Simulation summary

We ran DFT-PBE on the (001) surface of V2B3 [Cmcm] (10.4 Å film) and found that its work function Φ is 4.7 eV.